Simulation summary

1. CaSn0.75Zr0.25O3 [Pnma], random solid solution: HSE06 theoretical VBM–CBM gap 4.75 eV